rhombohedral Ba3WO6 (R-3, rhombohedral), under biaxial strain of +0.8% in the (0001) plane by DFT (r2SCAN) → lattice parameter a 10.40 Å, c lattice constant 11.92 Å, calculated density 6.170 g/cc, average nearest-neighbor distance 2.153 Å, d_min(W–first shell) 1.946 Å, distance from tungsten to the furthest atom in its first coordination sphere 1.954 Å
argutite (GeO2) by hybrid DFT (HSE06) → theoretical smallest direct gap 3.303 eV [measured: band gap 4.68 eV (rutile)]
tetragonal VNi2 (I4/mmm, tetragonal) by DFT (PBE) → electronic density of states near the Fermi level (within about 0.2 eV) 0.777 states/eV per atom, avg. Fermi velocity v_F 2.307 10⁵ m/s
monoclinic B3N2P (Cm, monoclinic), -1.2% axial strain in the [010] direction by GFN1-xTB (tight binding) (remark: doubtful) → electron effective mass 2.45 m_0
orthorhombic Ga2AlAs3 (Imm2, orthorhombic) by PET-OMat-S (machine-learned potential) → V/N 23.7 Å3/atom
D019 Ti3In (P6_3/mmc, hexagonal) by MACE-MPA-0 (machine-learned potential) → V/N 18.1 Å3/atom
orthorhombic FePtB (Ima2, orthorhombic) by MACE-MPA-0 (machine-learned potential) (remark: without LO-TO splitting) → highest phonon wavenumber at q = 0 (without LO–TO splitting) 433 cm-1
vacancy-ordered double perovskite Cs2TeI6 by DFT (LDA) → theoretical smallest direct gap 1.400 eV
rhombohedral ordered Cd0.2Zn0.8S0.6Se0.4 (R3m, rhombohedral) by DFT (PBEsol) → harmonic mean of the directional hole effective masses 0.325 m_0
rhombohedral GaB3N2As2 (R3m, rhombohedral) by vdW-DF-C09 (remark: doubtful: it includes the strain energy of another functional's geometry) → enthalpy of formation -0.28 eV per atom
WMoS2Se2, sheet, -0.8% biaxial strain in its plane by PET-OMat-S (machine-learned potential) → strain energy 1.742 meV per atom, avg. in-plane σ_2D (tension > 0) -1.156 N/m
monoclinic TiPdS4 (P2/m, monoclinic) by rVV10 → lowest optical phonon frequency at Γ (imaginary shown as negative) -142.2 cm-1
hexagonal Cs4SnPI3 (P-6m2, hexagonal), +1.5% axial strain in the [0001] direction by SevenNet-l3i5+D3(BJ) (machine-learned potential) → V/N 54.4 Å3/atom
tetragonal LiInSnSb2 (P-4m2, tetragonal) by SCAN → electronic density of states near the Fermi level (within about 0.2 eV) 0.395 states/eV per atom
orthorhombic MnFeNi6 (Cmmm, orthorhombic), under biaxial strain of +3% in the (001) plane by MACE-MPA-0 (machine-learned potential) → strain energy 15.35 meV per atom, average in-plane stress (tensile positive) 6.629 GPa
BeS2 (Cccm), +4.5% biaxial strain in the (001) plane, other dimensions held by DFT (PBEsol) (remark: doubtful) → low-frequency dielectric constant 9.4
hexagonal Ti2BSn (P6_3/mmc, hexagonal) by PET-OMat-S (machine-learned potential) → single-crystal elastic constant C44 81.72 GPa, polycrystalline Poisson's ratio ν (Hill average) 0.228, longitudinal wave speed c_L in a polycrystal 6.136 km/s, transverse acoustic velocity v_T in polycrystalline form 3.642 km/s, Debye characteristic temperature from elastic data 475.0 K
Ga3AlAs4 (Cm), +3% uniaxial strain along [001] by HSE06@PBE → theoretical electronic band gap 1.29 eV [measured: Ga0.75Al0.25As (alloy, F-43m): band gap 1.81 eV (film, 300 K, direct, reflectivity)]
Cu4MnF7 (F-43m) by DFT (r2SCAN) → largest on-site spin moment 4.430 μB
orthorhombic AlB7P8 (Imm2, orthorhombic) by GFN1-xTB (tight binding) → V/N 16.5 Å3/atom
orthorhombic ordered Cd0.4Hg0.6Se0.4Te0.6 (Imm2, orthorhombic), under biaxial strain of -1.5% in the (001) plane by Stillinger-Weber (force field) → V/N 30.9 Å3/atom
SC16 GaAs, at 2 gigapascals by Tersoff (force field) (remark: doubtful: the result may have an error that comes from the set-up or the analysis) → lowest optical phonon frequency at Γ (imaginary shown as negative) 72.52 cm-1
TaSnSe4 (P-6m2) by r2SCAN+rVV10 → electronic density of states near the Fermi level (within about 0.2 eV) 0.482 states/eV per atom
orthorhombic Hf2TaMoSi4 (Pmm2, orthorhombic) by SevenNet-l3i5 (machine-learned potential) (remark: doubtful: it relaxed to a cell whose proportions differ from the given one's by over 8%) → G_VRH 47.14 GPa, VRH Young's modulus 127.5 GPa